{"compound": "Hf3PdPt2ZnIn2", "space_group": "Amm2", "method": "DFT (r2SCAN)", "Re εr at 633 nm wavelength": 12, "imaginary part of the dielectric constant at a wavelength of 633 nm": 28}
{"compound": "SrCaGaSn intermetallic", "space_group": "No. 38", "method": "DFT (r2SCAN)", "Re εr at 633 nm wavelength": 6.0, "imaginary part of the dielectric constant at a wavelength of 633 nm": 19}